Computed values

At the r2SCAN level, Co11PbSi4 in Pm-3m shows a magnetic moment per atom of 0.97 μ_B/atom.
At the PBEsol level, tetragonal TaNbCrFe(110) surface in P4mm (4.3 Å thick) shows an electronic DOS in a window of about ±0.2 eV centered on the Fermi energy of 1.287 states/eV per atom, a spin polarization around the Fermi energy of -18.61 % and a largest local spin magnetic moment μ_spin of 1.097 μ_B.
At the r2SCAN level, triclinic Li₂AlGaTeSe₃ in P1 shows a volume per atom of 24.8 Å³/atom.
According to HSE06, a thin film exposing the (001) face of HfTi₂VO₈ (~10 Å thick, indexed on the ordered crystal's axes, outermost O replaced by Se) (remark: doubtful) has a work function φ of 5.72 eV.
At the LDA level, a neutral Se monovacancy (V(Se)) (site 7 of 8) in triclinic Cu₄Ga₃AlSe₈ in P1 (relative to the pure elements, supercell of 32 atoms) (remark: doubtful: it includes the strain energy of another functional's geometry) shows a defect formation enthalpy ΔH_f of 3.11 eV.
At the MS0 level, a neutral Pt monovacancy (V(Pt)) in tetragonal RuPtNi₂Al₄ in P4mm (relative to the pure elements, supercell of 32 atoms) (remark: doubtful: it includes the strain energy of another functional's geometry) shows a defect formation enthalpy ΔH_f of 2.14 eV.
According to SOGGA11, tetragonal Au₁₂Ag₃Cu in P4/mmm has an electronic DOS in a window of about ±0.4 eV centered on the Fermi energy of 0.294 states/eV per atom.
According to rev-vdW-DF2, a neutral Au monovacancy (V(Au)) (9-fold site) in hexagonal SrMg₆Au₄ in P6̄m2 (33-atom supercell) has an electronic DOS in a window of about ±0.4 eV centered on the Fermi energy of 0.429 states/eV per atom.